Q: What does r²SCAN on r²SCAN+rVV10 geometries give for a C atom (in C2H5S; bonded to 2 H, C and S) of reacted EtSH (split into C2H5S (on Rh) and H (on Rh)) on pristine Rh(111) (surface coverage 1.01 nm⁻²) (remark: other products may be lower)?
A: The ground-state Bader charge of C is -0.10 e, the Bader charge on C in the core-hole state, including the charge of the hole is -1.06 e and the ΔN_Bader of the adsorbate (core-hole state minus ground state, overestimates charge transfer) is 0.70.

Task: estimate the r²SCAN+rVV10//rev-vdW-DF2 result for CHCHCHCHCHO* dissociation to CHCHCCHCHO* + H* at the (0001) surface of ruthenium (remark: not checked against measurements).
Answer: reaction energy for separately adsorbed reactants and products -0.37 eV

Task: estimate the harmonic transition-state theory on optB88-vdW//rev-vdW-DF2 result for the reaction star-C4* → CCC* + C* on Al-terminated RuAl(100) (star-C4: three bare carbon atoms around a fourth) (remark: the same calculation in rev-vdW-DF2 missed its lab check on barriers).
Answer: log10 k_f(200 °C) in s⁻¹ 9.7, log10 k_f(300 °C) in s⁻¹ 10.4, log10 k_f(400 °C) in s⁻¹ 10.8 and log10 of the reverse rate constant in s⁻¹ at 300 °C, per site at unit coverages -2.9

Q: What does r²SCAN+rVV10 give for the reaction O-H* + Hf(NMe2)4 → O-Hf(NMe2)3* + HNMe2 (Hf(NMe2)4 = tetrakis(dimethylamido)hafnium) at a full inhibitor layer of benzotriazole (bound by benzotriazole + OH* → C6H4N3* + H2O; 2.1 per nm²) on amorphous SiO2 with 4.1×10¹⁴ OH/cm² (1.45 nm² of surface per supercell) (remark: not checked against measurements; one patch of a glass that a learned potential made; the slab has a lower form)?
A: The apparent barrier (transition state vs. separated reactants) is -0.41 eV, the activation energy E_a referenced to the adsorbed state is 0.45 eV, the reaction energy with the products still adsorbed, referenced to the separated reactants is -2.09 eV and the ΔE, separated reactants → separated products is -1.42 eV.

Q: What does LAK on r²SCAN geometries give for an In atom (bonded to 4 O at 2.03 to 2.07 Å) in amorphous In-Ga-Zn oxide (In:Ga:Zn = 3:1:2) (defect-free, quenched sample 3) (remark: such values missed their lab check, which had only other elements; a learned potential made the glass)?
A: The ¹¹⁵In quadrupole coupling C_Q (eQV_zz/h) is -124 MHz.

Q: What does r²SCAN on r²SCAN+rVV10 geometries give for a Cl atom (bonded to Si of the surface) of reacted SiMe2Cl2 (split into C2H6ClSi (on Si) and Cl (on Si)) on bare (100)-oriented silicon surface with asymmetric dimers in a primitive (2×2) pattern (surface coverage 0.85 nm⁻²) (remark: other products may be lower)?
A: The ground-state Bader charge of Cl is -0.77 e, the Bader charge on Cl in the core-hole state, including the charge of the hole is -0.04 e and the ΔN_Bader of the adsorbate (core-hole state minus ground state, overestimates charge transfer) is 0.16.

Task: estimate the DFT (r2SCAN) result for Cu_i in m-zirconium oxide (remark: the spin is unsure; a lower state may be missing).
Answer: unpaired electron count at charge +3 0.0, unpaired electron count at charge +2 1, unpaired electron count at charge +1 0.0, unpaired electron count at charge -1 0.0 and on-site magnetic moment of Cu in the +2 charge state, integrated over the PAW sphere 0.55 μ_B

Q: What does DFT (r2SCAN) give for an O atom (neighbours Ga at 1.85 Å (which has 4 O), Ga at 1.92 Å (4 O), Ga at 2.01 Å (5 O), Zn at 2.22 Å (4 O); 2.58 Å from the defect) at an O vacancy (charge +2; the missing O was bonded to 1 Ga and 3 Zn; nearest metals Ga at 2.1 Å, Zn at 2.2 Å, Zn at 2.2 Å, Zn at 2.2 Å and Ga at 3.0 Å) in non-crystalline Ga-Zn oxide of metal composition Ga:Zn = 1:1 (remark: not checked against measurements; a learned potential made the glass; includes a lasting rearrangement of the glass; without the cell's charged background, about 0.2 eV higher per unit of positive charge; with the core hole its sign may differ)?
A: The O 1s binding energy shift in the initial-state approximation, relative to the O mean in the pristine film is 0.62 eV and the initial-state ΔBE(O 1s) vs. the same atom without the defect is 0.89 eV.

Task: estimate the RPBE on r²SCAN+rVV10 geometries result for one Sr atom on free-standing pristine monolayer 1T-HfSe2 (remark: not checked against measurements; may not be converged).
Answer: cross-layer diffusion barrier starting at the landing site 4.61 eV

Task: estimate the scalar-relativistic PBE0 result for an isolated pair of neutral O and Cu atoms (lowest electronic state found, relative to the separate atoms) (remark: not checked against measurements).
Answer: interaction energy ΔE_int at 0.125 Å 11083.4 eV, interaction energy ΔE_int at 0.15 Å 7987.2 eV, interaction energy ΔE_int at 0.2 Å 4519.7 eV, interaction energy ΔE_int at 0.25 Å 2809.2 eV, interaction energy ΔE_int at 0.3 Å 1880.3 eV and interaction energy ΔE_int at 0.35 Å 1309.9 eV

Q: What does PBE0-D3(BJ)//ωB97X-D3(BJ) give for the gas-phase dissociative electron attachment e⁻ + Si2Cl6 → Si(SiCl3)Cl2 + Cl⁻ (remark: not checked against measurements)?
A: The 0 K thermochemical limit for the reaction is 0.97 eV.

Q: What does DFT (r2SCAN) give for an O atom (bonded to 2 In, 1 Ga and 1 Zn; 3.39 Å from the defect) at interstitial H (charge +1; as a hydroxyl; nearest metals In at 2.5 Å, In at 2.7 Å, In at 2.7 Å, Ga at 2.7 Å and Ga at 2.8 Å) in amorphous InGaZnO4 (remark: such values missed their lab check; a learned potential made the glass)?
A: The ¹⁷O quadrupolar coupling constant C_Q is 1.62 MHz and the EFG asymmetry parameter η is 0.82.

Q: What does TASK on r²SCAN geometries give for P-4m2 Si3Ge with 7.5×10²⁰ Al atoms/cm³ occupying 2.08% of the Si positions (ordered alloy, periodic array of neutral dopants, site beside 2 Si and 2 Ge, at the undoped r2SCAN lattice, site symmetry mm2, no spin-orbit coupling) (remark: not checked against measurements; another form is close in energy, and other methods may prefer it)?
A: The Fermi energy below the valence band edge for jellium doping of the pure host to the same hole density is 0.317 eV.

Task: estimate the r²SCAN + transition-state theory result for an O vacancy in amorphous In-Ga-Zn oxide (In:Ga:Zn = 1:1:2) (mean over sites) (remark: a learned potential made the glass; not checked against measurements).
Answer: log10(k/s⁻¹) for the lowest-barrier vacancy jump at 100 °C, q = +2 4.1, log10(k/s⁻¹) for the lowest-barrier vacancy jump at 250 °C, q = +2 6.7 and log10(k/s⁻¹) for the lowest-barrier vacancy jump at 400 °C, q = +2 8.1

Task: estimate the DFT (r2SCAN) result for amorphous In-Zn-O (In:Zn = 1:2) containing one interstitial N2 molecule (q = 0, uncoordinated N2 molecule, no metal bonded to either N) (remark: a learned potential made the glass).
Answer: nitrogen–nitrogen bond length 1.096 Å, wavenumber of the highest harmonic normal mode of the defect in a frozen host 2362 cm^-1 and Bader charge averaged over those N atoms -0.05 e

Task: estimate the B3LYP-D4/C-PCM result for the fourth intermediate in the aqueous cleavage of the Si-Si bond of Si(OH)F2-SiH3 (a cluster model of silicon) by HF2⁻ (3 further explicit waters, etchant at 1 mol/L, associative path; at this point: with the bond broken and a new group on the center).
Answer: r(Si–Si_leaving) 4.812 Å